Computed values

r2SCAN+U gives CsCuO<sub>2</sub> (R-3, No. 148) a bulk modulus K of 17 GPa.
r²SCAN gives TiOF (P4/mmm) a bulk modulus K of 202 GPa.
r2SCAN+rVV10 gives LaO(O<sub>2</sub>) (C2/m, No. 12) a bulk modulus K of 108 GPa.
r²SCAN predicts that chalcopyrite lithium indium telluride has a bulk modulus K of 26 GPa.
r²SCAN predicts that Ge<sub>3</sub>SiO<sub>4</sub>Se<sub>4</sub> (P-4, No. 81) has a bulk modulus K of 35 GPa.
r²SCAN gives MgZnAsBr (P-3m1) a bulk modulus K of 25 GPa.
r²SCAN gives Ti<sub>4</sub>V<sub>3</sub>Co (Im-3m, No. 229) a bulk modulus K of 117 GPa.
r²SCAN predicts that Nb<sub>5</sub>Se<sub>4</sub> (I4/m, No. 87) has a bulk modulus K of 122 GPa.
r²SCAN gives LaOs<sub>3</sub>IrSb<sub>12</sub> (R-3, No. 148) a bulk modulus K of 112 GPa.
r²SCAN gives Rh<sub>3</sub>In<sub>3</sub>Ge<sub>4</sub> (Im-3m, No. 229) a bulk modulus K of 115 GPa.
PBEsol predicts that CaCeNb2O8 (C2) has a bulk modulus K of 134 GPa.
r²SCAN predicts that Ir<sub>2</sub>Pt<sub>6</sub>BeSi<sub>3</sub> (R3m, No. 160) has a bulk modulus K of 239 GPa.
r²SCAN predicts that La<sub>3</sub>Ru<sub>8</sub>B<sub>6</sub> (Fmmm, No. 69) has a bulk modulus K of 198 GPa.
r²SCAN gives Cs2CeO3 (Cmc21) a bulk modulus K of 37 GPa.
r2SCAN+rVV10 predicts that VReS4 (Pnma) has a bulk modulus K of 54 GPa.
r2SCAN+D4 predicts that Zr<sub>2</sub>PTe<sub>2</sub> (R-3m, No. 166) has a bulk modulus K of 40 GPa.